Simulation summary

Calculations on NiCoZr₂ (space group P2₁/m) ((001) biaxial strain, ε = +1%) with HISS yield a density of states within about 0.2 eV of the Fermi level of 0.592 states/eV per atom, an energy relative to the unstrained cell of 1.665 meV/atom and a mean in-plane stress, positive in tension of 1.698 GPa.
Calculations on ZnCd₂BeTe₄ (space group R3m) with DFT-PBEsol yield an elastic Debye temperature of 195.8 K.
With Tersoff (force field), we obtain for Si₅C₃ (space group R3m) (+2% uniaxial deformation along [0001]) an energy relative to the unstrained cell of 5.474 meV/atom and a uniaxial stress, positive in tension of 7.199 GPa.
Calculations on CuLaO₂ (space group P6₃/mmc) with DFT-PBEsol yield a theoretical band gap of 2.39 eV.